First-principles data

With DFT-r2SCAN, we obtain for Zn2GeS4 [I-4] (temperature: 300) a lattice thermal conductivity along the c axis at 300 K (BTE, r2SCAN) of 10.39 W m-1 K-1.